First-principles data

Experiment gives WS2 (P63/mmc) a density of 7.5 g/cm³ (hexagonal, 298 K). Within r2SCAN+D4, 2H-WS2 (P63/mmc) is found to have a mass density of 7.53 g/cm3 and an energy relative to competing phases of -921 meV atom⁻¹.